{"formula": "Ru(0001)-(2×2) with 0.25 ML of O in hcp sites", "case": "N atom (bonded to 2 C and Sn; one of 2 alike) of intact adsorbed Sn(NMe2)4, coverage 0.99 per nm²", "xc": "r2SCAN on r2SCAN+rVV10 geometries", "remark": "at best metastable, as a reacted form is lower; a bond of the surface opens", "ground-state Bader charge of N [e]": -1.26, "atoms-in-molecules (AIM) charge on N with the core vacancy present and its charge counted [e]": -1.18, "Bader electron gain ΔN of the adsorbate in response to core ionization (overestimates the transferred charge)": 0.66, "range of initial-state N 1s core-level shifts among like atoms (max − min) [eV]": 0.12}
{"formula": "(101) face of α-cristobalite (SiO2) bearing 4.9 single silanols (≡Si–OH) per square nanometre", "case": "reaction O-H* + NbF5 → O-NbF4* + HF (first ligand exchange), 1.63 nm² cell", "xc": "HSE06-D3(BJ)//r2SCAN+rVV10 with a ωB97M-V cluster correction", "remark": "not checked against measurements", "reactant adsorption energy (negative if bound) [eV]": -1.28, "E(separated products) − E(separated reactants) [eV]": -0.17, "reaction energy from isolated reactants to adsorbed products (before desorption) [eV]": -1.10, "desorption energy E_des of the gaseous product [eV]": 0.94}
{"formula": "free-standing (001) slab of monoclinic (P21/c) Hf0.5Zr0.5O2 with 3 cation layers", "case": "Hf and Zr in alternate planes, bare", "xc": "PBEsol on r2SCAN+rVV10 geometries", "remark": "not checked against measurements", "parent-crystal ΔE vs. bulk monoclinic (P21/c) [meV per cation]": 0.1}
{"formula": "Ge(OSiH3)3-SiH3 + H2O2 reaction in water (Ge–Si bond oxidation, cluster model of SiGe under native oxide)", "case": "3 further explicit waters, etchant at 1 mol/L, multistep oxidation", "xc": "ωB97M-V/C-PCM//B3LYP-D4", "remark": "this method missed its lab check; in ωB97M-V/SMD it lies below a neighboring minimum, so is no barrier from that side", "ΔG_TS1 referenced to the separate reactants (Si–O bond making and H transfer, T = 25 °C) [kJ mol⁻¹]": 72.5}
{"formula": "AlH(CH3)2I* on Al-terminated Al3Ti(110)", "xc": "RPBE//rev-vdW-DF2", "remark": "the same calculation in rev-vdW-DF2 missed its lab check; a bond is so stretched that an adsorbate may be little more than its pieces; some starts fell apart, so it may be short-lived", "formation energy relative to Al(s), CH4(g), HI(g) and H2(g) [eV]": -0.09}
{"formula": "organosilicate glass (SiCOH) with CH2 as a quarter of its bridges (modelled as Si32C16O48H32)", "case": "reaction Si-O + HCl → Si-Cl + H-O of one molecule with one Si-O bond, at one 1.63 Å bond picked as typical, with the attacked Si bonded to 3 O and 1 C, and the leaving O to 2 Si at an angle of 140° to the bond", "xc": "transition-state theory on r2SCAN+rVV10", "remark": "not checked against measurements; the glass is a bond-switching model; may be several orders of magnitude too high; the attacked bond doesn't fully break; no tunnelling or back reaction", "log10 of the rate constant in s⁻¹ from the pre-reaction complex at 25 °C": -18.8, "log10(r/s⁻¹) for the per-bond rate r at 25 °C and an equilibrium gas pressure of 1 bar": -20.6}
{"formula": "ZnTe", "sg": "F-43m", "case": "Na_Zn at the ISF on the (111) plane, charge -1", "xc": "r²SCAN", "remark": "not checked against measurements", "dopant segregation energy at the site closest to the fault plane, taken from the side of the polar fault with the lower dopant energy, negative values meaning segregation is favored [eV]": -0.047}
{"formula": "the gas-phase dissociative ionization e⁻ + AlCl(SMe) → Al(SMe) + Cl⁺ + 2 e⁻", "xc": "PBE0-D3(BJ)//ωB97X-D3(BJ)", "remark": "not checked against measurements", "0 K thermochemical threshold energy [eV]": 16.41}
{"formula": "surface-chlorinated rutile-type TiO2(110) with Cl areal densities of 2.6 nm⁻² (terminal) and 2.6 nm⁻² (bridging)", "case": "etch step *TiCl2 + *O + HF(g) + H2O(g) → *TiCl2-F + *O-H + H2O(g) (HF splitting its H-F bond over TiCl2 and O, with H2O as the proton's relay), at a site where one Ti atom starts bonded to O at 1.83, O at 1.84, O at 1.96, O at 2.01, Cl at 2.47, Cl at 2.50 Å, 1.15 nm² cell", "xc": "RPBE//r2SCAN+rVV10", "remark": "not checked against measurements; a barrierless path may exist; a higher saddle may lie on the way; includes the strain of a crowded layer; other bonds change too; sensitive to the slab's thickness; the barrier may be largely the molecule's release from another site; the saddle covers only a later part of the step", "effective barrier including desorption, defined as the largest rise from any state to a later state [eV]": 0.88}
{"formula": "polar Pca2₁ HfO2 with cation-site fractions of 6.25% Al and 6.25% Nb", "case": "(001) film at -2% biaxial strain, one quasi-random Hf28Al2Nb2O64 cell", "xc": "GGA-PBEsol", "remark": "not checked against measurements", "calculated band-gap energy (counting any defect levels) [eV]": 3.15}
{"formula": "Zr in place of Al at the 180° domain wall on (21-30) in wurtzite AlN", "case": "an IDB* with a kink every 2½ cells, whose step moves those kinks, charge +1, one defect per 82 Å² of wall", "xc": "HSE06 on r2SCAN+rVV10 geometries", "remark": "not checked against measurements; uncorrected for its images' field, which can attract the wall", "Eb to the domain wall (positive if attractive) [eV]": 0.066, "magnitude of the energy change of the defect from one domain to the other [eV]": 0.000}
{"formula": "gas-phase dissociation GeCl2(SMe2) → GeCl(SMe2) + Cl", "xc": "B2GP-PLYP-D3(BJ)//ωB97X-D3(BJ)", "remark": "not checked against measurements", "dissociation energy at 0 K [eV]": 4.00}
{"formula": "aqueous cleavage of the Si-O bond of SiF2-O in the ring SiF2O(SiH2O)4 (a cluster model of SiO2) by F⁻", "case": "3 further explicit waters, etchant at 1 mol/L, associative path", "xc": "LC-ωPBE-D3(BJ)/SMD//B3LYP-D4", "remark": "this method missed its lab check", "ΔG of the reactant complex vs. separated reactants (25 °C) [kJ mol⁻¹]": 30.5, "Gibbs energy change from the separated reactants to the first intermediate (adduct) at 25 °C [kJ mol⁻¹]": -6.4, "Gibbs free energy change ΔG on going from the separated reactants to the second TS (Si–O bond formation) at 25 °C [kJ mol⁻¹]": 12.4, "second-intermediate free energy referenced to the free reactants (adduct, 25 °C) [kJ mol⁻¹]": 1.7, "G_rel of the 3rd TS (3 H transfers, T = 25 °C, separated reactants as reference) [kJ mol⁻¹]": 35.6, "Gibbs energy ΔG at 25 °C of the third intermediate (an adduct) referenced to infinitely separated reactants [kJ mol⁻¹]": 29.1}
{"formula": "the (131) twin boundary in C54 TiSi2", "case": "with a the shortest axis and c the longest", "xc": "RPBE", "remark": "not checked against measurements", "work of separation [J m⁻²]": 2.66}
{"formula": "AlNi3", "sg": "Pm-3m", "case": "hydrogen trapped by the nickel vacancy, H next to 5 Ni, including the vacancy's formation, H taken from H2 gas, removed Ni referred to the pure element", "xc": "RPBE on rescaled r2SCAN geometries", "remark": "not checked against measurements; run without spin, though r2SCAN would give the crystal moments", "energy of solution ΔE_sol (ZPE not included) [eV]": 1.01, "ZPE-corrected solution energy (ZPE from r2SCAN) [eV]": 1.03}
{"formula": "aqueous conversion of [Cu(C3H6NO3)(H2O)2] (T-shaped, singlet, ligand bound by 1 amine N, protonated at alcohol O) to [Cu(C3H6NO3)(H2O)2] (trigonal planar, singlet, ligand bound by 1 amine N, protonated at alcohol O)", "case": "ligand, in any protonation state: L-serinate", "xc": "ωB97M-V/SMD//B3LYP-D4 with 12 explicit outer waters and a learned potential's vibrations", "remark": "not checked against measurements; unsure by about 10 kJ/mol", "ΔG⦵ at 25 °C [kJ mol⁻¹]": 16.0}
{"formula": "β-Ga2O3", "sg": "C2/m", "case": "Mg_{Ga}–N_{O} complex, in its lowest form at each charge", "xc": "HSE", "remark": "the supercell may bias an open shell's anisotropy; not checked against measurements", "change in defect formation energy at -1.5% volumetric strain under hydrostatic deformation, charge state +3, Fermi level at the VBM [meV]": 207, "change in defect formation energy at +1.5% volumetric strain under hydrostatic deformation, charge state +3, Fermi level at the VBM [meV]": -217, "E_form(ε_biax = -2%) − E_form(ε_biax = 0), (001) plane, q = +3, EF = EV [meV]": 164, "E_form(ε_biax = +2%) − E_form(ε_biax = 0), (001) plane, q = +3, EF = EV [meV]": 103, "formation energy change ΔE_form at the VBM for defect charge +3 (uniaxial stress ∥ [100], -1% strain) [meV]": -56, "formation energy change ΔE_form at the VBM for defect charge +3 (uniaxial stress ∥ [100], +1% strain) [meV]": 61}
{"formula": "near-interface oxygen vacancy in a-SiO2/a-InGaZnO4, structural model 2", "case": "0.5 Å into the amorphous SiO2 from interface 2, total charge +1, reaction: H in the O vacancy → the vacancy + H on a nearby anion", "xc": "r2SCAN + harmonic transition-state theory", "remark": "one path at one site in one model; only H's modes are counted, with one too many at the saddle; no tunnelling; not checked against measurements", "deuterium kinetic isotope effect (kH/kD) on the forward rate constant at 125 °C": 1.3, "deuterium kinetic isotope effect (kH/kD) on the forward rate constant at 400 °C": 1.1}
{"formula": "GaP", "case": "V_{Ga}–V_{P} complex, charge -3, spin 1/2, about Cs symmetry, nucleus: Ga with 4 P at 2.35 to 2.37 Å, 3.95 Å from the atom with the most spin, mean of 2 alike", "xc": "r2SCAN on HSE06 geometries", "remark": "the isotropic part lacks core polarization; in a test radical the isotropic part was over 25% off the all-electron value", "A_iso(⁶⁹Ga) [MHz]": 148, "Ga-69 dipolar hyperfine constant A_dip (A∥ = A_iso + 2A_dip) [MHz]": 5.77}
{"formula": "gaseous GaBr3", "case": "name: gallium tribromide", "xc": "ωB97M-V//ωB97X-D3(BJ)", "proportion of Br 4p character in the extra electron's orbital in the optimised anion structure [%]": 40, "proportion of Ga 4s character in the extra electron's orbital in the optimised anion structure [%]": 34, "proportion of Ga 4p character in the extra electron's orbital in the optimised anion structure [%]": 19, "residual weight of the relaxed anion's extra-electron orbital after projecting out the occupied free-atom shells [%]": 6, "rms radius of the added electron's orbital at the anion equilibrium geometry [Å]": 2.2}
{"formula": "ordered Ge0.25Si0.75", "sg": "P-4m2", "case": "Ta_{i}, an ordered alloy, with the pure elements as reservoirs", "xc": "rev-vdW-DF2 with HSE06 band edges", "remark": "a lower state may be missing; not checked against measurements", "defect formation energy with EF halfway between the VBM and CBM [eV]": 3.05, "energetically most favorable charge state, Fermi level halfway between VBM and CBM [e]": 1}
{"formula": "pair of neutral Cu and Pd atoms in vacuum", "case": "lowest electronic state found, classical scattering by the repulsive part of the potential, by centre-of-mass energy", "xc": "scalar-relativistic LDA", "remark": "not checked against measurements", "σMT(E = 100 eV) [Å²]": 4.05, "σMT(E = 300 eV) [Å²]": 2.57, "σMT(E = 1000 eV) [Å²]": 1.42, "σMT(E = 3000 eV) [Å²]": 0.778}
{"formula": "diamond cubic Si", "sg": "Fd-3m", "case": "interstitial Sc, net spin 1 μB at charge +2 and 2 μB at charge +1", "xc": "DD-r2SCAN", "remark": "the spin is unsure; such values missed their lab check", "E(q = +2, Req of q = +1) − E(q = +2, Req of q = +2) [eV]": 0.06, "Huang–Rhys factor on the q = +2 potential energy surface, starting from the q = +1 structure": 2.3, "effective phonon energy ħΩ in charge state +2, along the +2/+1 configuration coordinate [meV]": 27, "E(q = +1, Req of q = +2) − E(q = +1, Req of q = +1) [eV]": 0.06, "Huang–Rhys factor on the q = +1 potential energy surface, starting from the q = +2 structure": 2.2, "effective phonon energy ħΩ in charge state +1, along the +2/+1 configuration coordinate [meV]": 26}
{"formula": "4H-SiC", "sg": "P63mc", "case": "As_{Si}–V_{Si} complex, 4H polytype, charge -2, spin 1/2, on the quasi-cubic site of Si and the quasi-cubic site of Si, about C1 symmetry, nucleus: Si with 4 C at 1.83 to 1.90 Å, 1.83 Å from the atom with the most spin", "xc": "DD-PBE0 on HSE06 geometries", "N↑ − N↓ in the atom's Voronoi cell [electrons]": 0.007}
{"formula": "In-Ga-Zn oxide (amorphous, 2:1:1 metal atomic ratio)", "case": "O atom (bonded to 1 In and 2 Ga; 3.11 Å from the defect) at an O vacancy (charge 0; the missing O was bonded to 1 In, 1 Ga and 1 Zn; nearest metals Ga at 1.5 Å, In at 1.7 Å, Zn at 2.0 Å, Ga at 3.1 Å and Zn at 3.5 Å)", "xc": "LAK on r2SCAN geometries", "remark": "such values missed their lab check; a learned potential made the glass", "oxygen-17 quadrupolar coupling C_Q [MHz]": 3.79}
{"formula": "lanthanum-doped wurtzite Al0.75Sc0.25N (4.17% of cation sites)", "case": "stress-free, one quasi-random Al34Sc12La2N48 cell, lowest unconstrained path found for polarization reversal in 48 formula units", "xc": "r2SCAN+rVV10", "remark": "not checked against measurements", "switching barrier Eb [meV per formula unit]": 70.0}
{"formula": "Nb2N", "sg": "P-31m", "case": "Ag_{Nb}, rich limits set by the pure elements or spontaneous vacancies, ignoring other compounds", "xc": "optB86b-vdW on r2SCAN geometries", "remark": "not checked against measurements", "heat of solution of bulk silver at the Nb-rich limit [eV]": 3.26, "heat of solution of bulk silver at the N-rich limit [eV]": 1.68}
{"formula": "gas-phase dissociation nOctSH⁻ (in loosely held pieces) → CH3CH2CH2CH2CH2CH2CH2CHSH⁻ + H", "case": "parent molecule: 1-octanethiol", "xc": "ωB97M-V//ωB97X-D3(BJ)", "remark": "not checked against measurements; the ion is at best metastable", "ΔE of dissociation at 0 K [eV]": 2.80}
{"formula": "gaseous ReO2(NMe2)⁺", "case": "doublet, cation of: (dimethylamido)dioxorhenium", "xc": "ωB97X-D3(BJ)", "Re–O distance (center to ligand) [Å]": 1.672, "Re–N distance [Å]": 1.852, "∠N–Re–O [degrees]": 117, "O-Re-O bond angle [degrees]": 119}
{"formula": "bare Cu(111)", "case": "reaction SiMe2(tBu)(NMe2) → C8H20NSi* + H* (by C-H scission; SiMe2(tBu)(NMe2) = (tert-butyl)(dimethylamino)dimethylsilane), 0.88 nm² cell, gas at 10 Pa", "xc": "transition-state theory on rev-vdW-DF2//r2SCAN+rVV10", "remark": "this method missed its lab check on sticking probabilities; assumes that the H is carried off", "common logarithm of the net per-site reaction rate in s⁻¹ at 150 °C, competition from other reactions ignored": -3.5, "common logarithm of the net per-site reaction rate in s⁻¹ at 250 °C, competition from other reactions ignored": -3.2, "common logarithm of the net per-site reaction rate in s⁻¹ at 350 °C, competition from other reactions ignored": -3.0, "common logarithm of the net per-site reaction rate in s⁻¹ at 450 °C, competition from other reactions ignored": -2.7}
{"formula": "Sr/Zr co-substituted wurtzite AlN with cation-site fractions of 12.5% Sr and 12.5% Zr", "case": "stress-free, one quasi-random Al36Sr6Zr6N48 cell", "xc": "r²SCAN", "static dielectric constant perpendicular to c at fixed strain": 10.37, "c-axis static dielectric constant, strain-clamped": 12.35}
{"formula": "gas-phase dissociative electron attachment e⁻ + TiF2(NMe2)2 → TiF2(NMe2) + NMe2⁻", "xc": "r2SCAN-D4//ωB97X-D3(BJ)", "remark": "not checked against measurements", "0 K thermochemical threshold energy [eV]": 2.78}